Computed values

Calculations on Au on Si's site next to interstitial C in diamond cubic Si (Fd-3m) (charge -2, spin 1/2, about Cs symmetry) with DD-PBE0 on HSE06 geometries (remark: another electronic state than HSE06's) yield a total net spin on gold atoms of 0.10 electrons, a total net spin on carbon atoms of 0.14 electrons and a total net spin on silicon atoms of 0.76 electrons.